Computed values

crystal	space group	theory	result
Al4 Mg1 Rh1	Pmma	DFT (r2SCAN)	formation enthalpy -0.5 eV/atom
Cs1 O5 P1 Te1	P-1	DFT (r2SCAN)	r2SCAN-calculated gap in the absence of spin-orbit effects 4.50 eV